Calculated properties

Hf₂ZrTaSi₂(110) slab (No. 42), 4.5 Å slab by DFT-r2SCAN -> DOS near EF (about ±0.2 eV) 0.894 states/eV per atom
Ru₂AlSi(110) slab (No. 123), 6.2 Å slab by DFT-PBEsol -> electron work function 4.8 eV